crystal; space group; case; functional; remark; result
PtAl2; Fm-3m; interstitial N, another low site, N next to 4 Al, host Pt displaced off the lattice sites, 0.94 Å from the nearest ideal Pt site; r²SCAN; -; "vibrational energy ħω of N in the fixed host (lowest of three modes) 55 meV; vibrational energy ħω of N in the fixed host (middle of three modes) 55 meV; vibrational energy ħω of N in the fixed host (highest of three modes) 61 meV"
V_O near the a-Al2O3/bixbyite-In2O3(001) interface; -; 0.1 Å into the bixbyite In2O3 from interface 2, at a site bonded to 1 Al + 2 In, Fermi level at the VBM of bixbyite In2O3, against O2 molecules; HSE; "one site in one model; not checked against measurements"; "formation energy (charge +2) -1.41 eV; formation energy (charge +1) 1.63 eV; formation energy (charge 0) 4.14 eV"
interstitial P in amorphous Ni50Ta50; -; relaxed from the largest voids, mean over sites; r²SCAN; a learned potential made the glass; "Bader charge of P (at rest) -1.21 e; Bader volume of P (at rest) 14.5 Å³; magnetic moment of P (at rest) 0 μB; distance from P to its nearest atom (at rest) 2.19 Å"
single In adatom on a MoSe2 monolayer; -; -; HSE06+D3(BJ)//r2SCAN+rVV10; "the same calculation in r2SCAN+rVV10 missed its lab check on metal adatoms; D3's coefficients switch near this geometry"; adsorption energy from the free atom (negative if bound) -1.487 eV
amorphous InGaZnO4 generated with a cooling rate of 3 K/ps; -; "O atom (of a hydroxyl; neighbours Zn at 2.10 Å (which has 4 O), In at 2.17 Å (5 O), In at 2.65 Å (6 O); H at 0.974 Å; 0.97 Å from the defect) at interstitial H (charge +1; as a hydroxyl; nearest metals Ga at 2.4 Å, Zn at 2.5 Å, In at 2.6 Å, In at 3.1 Å and Zn at 3.1 Å)"; r2SCAN with half a core hole; "such values missed their lab check; a learned potential made the glass"; "shift of the onset of the O K-edge absorption (relative to the same atom without the defect) 1.96 eV; shift of the centroid of the O K-edge absorption (relative to the same atom without the defect) 1.12 eV"
RhH(CO)4* dissociation to Rh(CO)4* + H* on O/Rh(111) with 7.9 O atoms/nm²; -; 1.01 nm² cell; harmonic transition-state theory on RPBE//rev-vdW-DF2; "a ligand is bound by another atom than usual; the layer rearranges into a higher form than its reference, and a lower one may exist; an adsorbed state may be short-lived; it may split as it lands; the search may have missed a lower arrangement of the layer; the saddle is mainly another motion than the bond's breaking; may be too fast, as any rise to the separated fragments isn't counted; the reactant is unbound in this method, so this means little"; "log10 of the forward rate constant in s⁻¹ (200 °C) 12.7; log10 of the forward rate constant in s⁻¹ (300 °C) 13.0; log10 of the forward rate constant in s⁻¹ (400 °C) 13.1"
OH-terminated 4H-SiC(0001) (one OH per surface Si); -; reaction O-H* + SiH3(NiPr2) → O-SiH3* + HNiPr2 (first ligand exchange), 0.98 nm² cell; ωB97M-V//r2SCAN+rVV10 with a CCSD(T) cluster correction; "r2SCAN+rVV10 missed its lab check on barriers; a higher saddle may lie on the way; a lower path may exist; on the hexagonally stacked one of this polytype's two terraces"; "activation barrier (from the adsorbed state) 0.68 eV; transition-state energy (relative to the separated reactants) 0.10 eV"
otherwise adsorbate-free InN(10-10) surface; -; "reaction Ga(C2H5)3(g) + NH2* → NH(Ga(C2H5)2)* + C2H6(g) (exchange with a surface group; the two bonds swap partners) at a surface In atom, a neighbouring N bears H, 1.61 nm² cell"; rev-vdW-DF2//r2SCAN+rVV10; "not checked against measurements; other bonds change too; the surface rearranged as it relaxed"; "reaction energy (from the separated reactants to the separated products) 0.08 eV; reaction energy (from the separated reactants to the adsorbed products, before desorption) -0.25 eV; desorption energy of the gaseous product 0.33 eV"
the reaction Ru(C6H6)(chd)* → Ru(chd)* + C6H6* on Al-terminated RuAl(100) precovered with 22.3 Ru per nm²; -; 1.61 nm² cell, chd: 1,3-cyclohexadiene; harmonic transition-state theory on r2SCAN+rVV10//rev-vdW-DF2; "the same calculation in rev-vdW-DF2 missed its lab check on clean surfaces' barriers; the surface itself rearranges; may include the slab's own magnetism; an adsorbate's ring lies on the surface, and has nearly left its metal; it may split as it lands; the saddle has no imaginary mode on a rigid slab; the program warned about an electronic state; the search may have missed a lower arrangement of the layer; an earlier saddle may be higher; may be too fast, as any rise to the separated fragments isn't counted"; "log10 of the forward rate constant in s⁻¹ (200 °C) 9.4; log10 of the forward rate constant in s⁻¹ (300 °C) 9.9; log10 of the forward rate constant in s⁻¹ (400 °C) 10.3"
purple plague; Fm-3m, #225; freestanding 0.48-nm-diameter nanowire oriented along the [100] direction, 6 atoms per repeat, as Al4Au2, 300 K, current along the wire; RPBE on rescaled r2SCAN geometries; not checked against measurements; "ballistic conductance (Fermi level shifted by -0.2 eV) 2.01 G₀; ballistic conductance (Fermi level shifted by -0.1 eV) 2.89 G₀; ballistic conductance (Fermi level shifted by +0.1 eV) 2.70 G₀; ballistic conductance (Fermi level shifted by +0.2 eV) 2.96 G₀"
thermal ALD of CuAl on Al/Cu-terminated η2-CuAl(001) (axes b < c < a) from Cu(hfac)(vtms), then Al(CH3)3, then H2; -; doses: 10 Pa for 2 s then 100 Pa for 10 s then 100 Pa for 10 s, with 5 s purges, hfac: hexafluoroacetylacetonate, vtms: vinyltrimethylsilane, SiC5H12; a mean-field microkinetic model on RPBE//rev-vdW-DF2 (worse than guessing on published processes); "this model missed its lab check; the precursor already loosens a ligand as it lands; the model has no sink for the precursor's carbon, so any that stays limits growth; saturation is unsure, as dense layers rebuild the surface; the cycles deposit an excess of the co-reactant's metal, with solid C favoured; the co-reactant alone keeps depositing its own metal"; "net Al growth per cycle (400 °C) 28 atoms/nm²; net Cu growth per cycle (400 °C) 0.0096 atoms/nm²"
reaction Ni(dmap)2* + O* → Ni(CH3N(CH3)CH2C(CH3)O)(dmap)* + OH* on Ni(111); -; dmap: 1-dimethylamino-2-propoxide; r2SCAN+rVV10//rev-vdW-DF2; this method puts whole depositions too far uphill; reaction energy (each species adsorbed separately) -0.30 eV
gas-phase ligand-exchange reaction SnCl2 + In(CH3)3 → Sn(CH3)Cl + In(CH3)2Cl; -; -; CCSD(T)//ωB97X-D3(BJ); not checked against measurements; reaction enthalpy at 298 K -7.5 kJ/mol
magnesium oxide; -; nitrogen–boron defect pair (N_O–B_Mg), charge -1, spin 1/2, about Cs symmetry, nucleus: O with 5 Mg at 1.95 to 2.05 Å, 2.81 Å from the atom with the most spin; HSE; this charge is never the stable one; net p spin on the atom (in its PAW sphere) 0.019 electrons
amorphous ternary oxide containing indium and gallium in a mole ratio of 1 to 2; -; "O atom (bonded to 1 In and 2 Ga; 2.56 Å from the defect) at an O vacancy holding one H (charge -1; as H on metal; the missing O was bonded to 1 In and 2 Ga; nearest metals Ga at 1.7 Å, Ga at 1.9 Å, In at 2.2 Å, In at 3.2 Å and Ga at 3.5 Å)"; r²SCAN; "not checked against measurements; a learned potential made the glass; the structure isn't a minimum in HSE06; metals trap two of the electrons, and in HSE06 such forms are almost never as stable as charge +1; without the cell's charged background, about 0.2 eV higher per unit of positive charge; with the core hole its sign may differ"; "initial-state O 1s binding-energy shift (relative to its element's mean in the defect-free film) 0.06 eV; initial-state O 1s binding-energy shift (relative to the same atom without the defect) -0.06 eV"
gas-phase ligand exchange Cu(iPr-amd) + SiH2Cl2 → CuH + SiHCl2N(C(CH3)(NCH(CH3)2))(CH(CH3)2); -; iPr-amd: N,N'-diisopropylacetamidinate; r2SCAN-D4//ωB97X-D3(BJ); "not checked against measurements; the saddle lies below the separated products"; activation enthalpy at 298 K (from separated reactants, singlet path) -39.5 kJ/mol
O vacancy near the interface of monoclinic ZrO2(001) on amorphous SiO2; -; 0.8 Å into the monoclinic ZrO2 from interface 2, at a site bonded to 2 Zr; HISS; "one site in one model; one charge is only metastable; the same calculation in HSE06 missed its lab check"; transition level above valence band of monoclinic ZrO2 (-1/-2) 6.42 eV
single-layer NbOI2 sheet with the NbOI2-type lattice; -; at -1% biaxial strain, relaxed from a polar start; LDA; "not checked against measurements; it has no polar well"; "valence band maximum relative to the vacuum above -5.372 eV; conduction band minimum relative to the vacuum above -4.756 eV"
Ge dangling bond (backed by three Ge) with added F near the interface of GeO2 on Ge(001) (model 2); -; 0.0 Å into the Ge from interface 2; r²SCAN; "one site in one model; the site was built around H, so may be tight; a lower structure may be missing; not checked against measurements"; "passivation reaction energy (negative if exothermic) exchanging atoms with F2 molecules (Fermi level at mid-gap of Ge) -3.27 eV; passivation reaction energy (negative if exothermic) from HF, releasing 1/2 H2 (Fermi level at mid-gap of Ge) -0.45 eV"
reaction Mo(CH2CHCH2)Cp(CO)2* → MoCp(CO)2* + CH2CHCH2* on Mo(321) precovered with 10.8 NH per nm²; -; 1.67 nm² cell; r2SCAN+rVV10//rev-vdW-DF2; "the same calculation in rev-vdW-DF2 missed its lab check on clean surfaces' barriers; an adsorbed state may be short-lived; it may split as it lands; only an estimate, as no saddle converged"; activation barrier from the adsorbed reactant 1.25 eV
Cu diffusion along the coincidence interface of Ru(0001) with Ta-terminated WC-type TaN(0001); -; matched at 16:13 surface cells, rotated by 13.9°, TaN strained by 2.2% and 2.2%; RPBE; "the same calculation in r2SCAN missed its lab check; an idealized interface; metastable, as the host can rebuild around the defect"; energy of the pair of substitutional Cu and a vacancy on Ru sites above the most stable state of Cu there 1.38 eV
aqueous reaction Si(NHSiH3)(NH2)2-NH2 + HF + H3PO4 (Si–N cleavage, silicon nitride cluster model); -; 3 further explicit waters, etchant at 1 mol/L, its parts already together, associative path; r2SCAN-D4/SMD//B3LYP-D4; this method missed its lab check; "Gibbs energy of the fourth transition state relative to the separated reactants (Si-O breaks and H transfer, 25 °C) -34.6 kJ/mol; Gibbs energy of the fourth intermediate relative to the separated reactants (adduct, 25 °C) -98.1 kJ/mol; Gibbs energy of the fifth transition state relative to the separated reactants (Si-N breaks, 25 °C) -57.1 kJ/mol; Gibbs energy of the product complex relative to the separated reactants (25 °C) -141.3 kJ/mol"
interstitial O in amorphous In-Zn oxide (In:Zn = 1:2); -; at a site where it rests at charge 0 as a peroxide ion, with O bonded to Zn at 1.97 Å, Zn at 2.08 Å, and O bonded to In at 2.13 Å, In at 2.23 Å, Zn at 2.42 Å, Fermi level at the conduction band minimum, against ½O2; DD-PBE0; "a learned potential made the glass; not checked against measurements, and a related check on crystals missed; one site in one model; includes a lasting rearrangement of the glass"; formation energy (charge -2) -0.60 eV
aluminum nitride; -; cobalt substituting for aluminum, charge -2, spin 1, about C1 symmetry, nucleus: Al with 4 N at 1.81 to 1.92 Å, 3.02 Å from the atom with the most spin; r2SCAN on HSE06 geometries; the isotropic part lacks core polarization; "isotropic ²⁷Al hyperfine coupling a 4.25 MHz; axial ²⁷Al hyperfine coupling b (A∥ = a + 2b) 0.69 MHz"
SiH2I adsorbed on Co/Si-terminated CoSi(100) precovered with 0.6 iPr-dad per nm²; -; 1.56 nm² cell, iPr-dad: 1,4-diisopropyl-1,4-diazabutadiene; rev-vdW-DF2; -; Si-I bond length within the adsorbate 2.79 Å
anatase-phase TiO2 in which carbon replaces 1 of the titanium atoms in 16 formula units; -; stress-free, space group P1, the ideal anatase cell's axes a ≤ b; GGA-PBEsol; "the same calculation in r2SCAN+rVV10 missed its lab check; the cell is polar, so this may be a frozen ferroelectric's response"; "soft-mode frequency along a 253 cm-1; soft-mode frequency along b 240 cm-1; soft-mode frequency along c 315 cm-1; soft-mode share of the ionic permittivity along a 0.10; soft-mode share of the ionic permittivity along b 0.11; soft-mode share of the ionic permittivity along c 0.19"
a Ga vacancy with added 2 H near the interface of amorphous Al2O3 on amorphous InGaZnO4; -; 2.2 Å into the amorphous InGaZnO4 from interface 1; HSE; "one site in one model; includes a wider rearrangement of the stack; not checked against measurements"; binding energy (positive if bound) relative to 2 separate atoms of interstitial H 4.7 Å into the amorphous InGaZnO4 (Fermi level at mid-gap of amorphous InGaZnO4) -0.31 eV
ferroelectric o-phase (Pca21) ZrO2 (001) layer between two grounded W (110) contacts; -; 8 cation planes thick, bcc W strained to fit the film, abrupt single-domain model, polarization counted from cubic fluorite, with 1/2 O added and 1/2 H added for each outermost cation at its top interface, polarized toward the top interface; PBEsol on r2SCAN+rVV10 geometries; the same calculation in HSE06 missed its lab check; "electron barrier (interface that the polarization points away from) 1.30 eV; electron barrier (interface that the polarization points toward) 1.11 eV; hole barrier (interface that the polarization points away from) 2.56 eV; hole barrier (interface that the polarization points toward) 2.75 eV"
aqueous-phase Ge–O bond breaking by the OH⁻ anion in germanium silicate modeled by the GeF3-OSi(OH)3 cluster; -; 3 further explicit waters, etchant at 1 mol/L, associative path; ωB97M-V/C-PCM//B3LYP-D4; "this method missed its lab check; no saddle was found, so a constrained structure stands in for it"; Gibbs energy of the first transition state relative to the separated reactants (Ge-O forms, 25 °C) -27.7 kJ/mol
vacant O site near the junction of HfSiO4 with the (001) surface of Si; -; 0.4 Å into the amorphous HfSiO4 from interface 1, the upper (001) face of Si against HfSiO4, total charge +2, reaction: H in the O vacancy + H on a nearby anion → the vacancy + H2; HISS; "one path at one site in one model; not checked against measurements"; reverse barrier 0.70 eV
clean β-Si3N4(0001) surface; -; "Cl atom (in Cl2HSi; bonded to Si) of reacted SiHCl3 (split into Cl2HSi (on N and Si) and Cl (on Si)), coverage 0.67 per nm²"; r2SCAN ΔSCF on r2SCAN+rVV10 geometries; "not checked against measurements; the surface is metastable, as it has a lower form; other products may be lower"; "core-level Cl 2p3/2 binding-energy shift (relative to Cl bonded to Si in gaseous SiHCl3) -0.55 eV; initial-state part of the Cl 2p3/2 shift (relative to Cl bonded to Si in gaseous SiHCl3) 0.69 eV; final-state (screening) part of the Cl 2p3/2 shift (relative to Cl bonded to Si in gaseous SiHCl3) -1.24 eV"
amorphous In-Zn oxide (In:Zn = 1:5); -; Zn atom (bonded to 4 O at 1.89 to 2.04 Å), defect-free, quenched sample 4; LAK on r2SCAN geometries; "such values missed their lab check; a learned potential made the glass; the sign means little, as η is near 1"; quadrupole coupling C_Q of ⁶⁷Zn 26.4 MHz